According to HSE06, SrYCuTe3 (Pnma) has a calculated least direct gap of 1.25 eV and a calculated band gap with spin-orbit coupling of 0.99 eV.

According to HSE06, orthorhombic CaZrO3 has a calculated least direct gap of 5.66 eV and a calculated band gap with spin-orbit coupling of 5.65 eV.